{"formula": "RhCuAl2", "sg": "P4/mmm", "xc": "PET-OMat-S (machine-learned potential)", "heat of formation [eV atom⁻¹]": -0.6}
{"formula": "MgCdSSe", "sg": "P3m1", "xc": "GGA-PBEsol", "calculated energy gap [eV]": 1.6}
{"formula": "Mo3W2Al", "sg": "Pm", "case": "(100) biaxial strain, ε = +1%", "xc": "TPSS", "N(E) within ~0.2 eV of E_F [states/eV per atom]": 0.562}
{"formula": "In2AsSb", "sg": "P3m1", "xc": "PET-MAD-S 1.6 (machine-learned potential)", "wavenumber of the lowest-lying optical phonon at the Brillouin zone centre (negative if imaginary) [1/cm]": 38.02}
{"formula": "CoAl2", "sg": "P-3m1", "xc": "GGA-PBE", "remark": "doubtful: it includes the strain energy of another functional's geometry", "heat of formation [eV atom⁻¹]": -0.2}
{"formula": "Al4NiPt3", "sg": "R3", "xc": "LDA", "cell volume per atom [Å³ per atom]": 14}
{"formula": "Si3CGe2", "sg": "P3m1", "case": "(0001) biaxial strain, ε = +1.5%", "xc": "GGA-PBEsol", "unit-cell edge length a [Å]": 3.697, "cell length c [Å]": 9.060, "mass density [g/cc]": 3.740, "mean nearest-neighbour distance [Å]": 2.164, "shortest C–neighbor distance in the first coordination shell [Å]": 1.903, "longest C–X distance (X = first-shell neighbor) [Å]": 1.903}
{"formula": "AlAsO4", "sg": "P3121", "case": "-0.8% uniaxial strain along [0001]", "xc": "GGA-PBE", "strain averaged over the two transverse directions [%]": 0.212}